First-principles data

Sc₄Pd₃Ag intermetallic (P4/mmm) by r²SCAN => E_f -0.74 eV/atom
CaPdGeO5 (C2/c) by r²SCAN => atomic volume 12.0 Å³/atom
Ti3Au2Ga3 (Immm) by r²SCAN => reflectance at 450 nm 53 %, reflectance at 550 nm 53 %, reflectance at 633 nm 53 %, reflectance at 650 nm 53 %
BaLaON (Pmc2₁) by r²SCAN => second-order elastic constant C44 26.9 GPa, second-order elastic constant C55 32.4 GPa, second-order elastic constant C66 7.2 GPa
CsPt(PO₄)₂ (R-3) by r²SCAN => atomic volume 15.2 Å³/atom
Rb₃IO₄ (Imm2) by r2SCAN shifted to the HSE06 gap => long-wavelength index of refraction 1.73, electronic dielectric constant 2.99, RI at 589 nm 1.77, birefringence Δn at long wavelengths 0.142, birefringence Δn at 589 nm 0.163, V_d 26
Ni₇Ge₃ (nickel germanide) (C2/m) by r²SCAN => real part ε_1 of the complex permittivity for 633 nm light -7.1, imaginary permittivity ε″ at 633 nm 20
Ni₆AgAl intermetallic (P4/mmm) by r²SCAN => real part ε_1 of the complex permittivity for 633 nm light -11, imaginary permittivity ε″ at 633 nm 18
Ti₂AgC (titanium silver carbide) (P6₃/mmc) by r²SCAN => EFG tensor eigenvalue V_zz for C 0.17 ×10²¹ V/m², C quadrupolar asymmetry parameter η_Q 0.00
NaSrMnBr₅ (sodium strontium manganese bromide) (C2/c) by r2SCAN+U+rVV10 => mean Bader atomic volume of sodium 11.4 Å^3, mean Bader atomic volume of strontium 19.6 Å^3, mean Bader atomic volume of manganese 15.2 Å^3, mean Bader atomic volume of bromine 44.6 Å^3
CH₄AgClN₂S (Pbca) by r2SCAN+rVV10 => Ag 4d PDOS per atom integrated over occupied states 9.9, mean energy of the filled silver 4d states measured from the valence band edge -2.66 eV, C 2p PDOS per atom integrated over occupied states 1.9, mean energy of the filled carbon 2p states measured from the valence band edge -6.89 eV, N 2p PDOS per atom integrated over occupied states 4.0, mean energy of the filled nitrogen 2p states measured from the valence band edge -6.69 eV
LiMnCr₂F₈ (lithium manganese chromium fluoride) (Cmm2) by r2SCAN+U => E_hull 24 meV/atom, mass per unit volume 3.73 g/cm³